We ran r²SCAN on a dilute V solute in MAX-phase Zr2GaC and found that its heat of solution of vanadium on the zirconium sublattice is 0.09 eV, its ΔH_sol(V on Zr site) at saturation is 0.57 eV and its change in supercell volume on replacing one zirconium atom with vanadium is -9.3 Å³.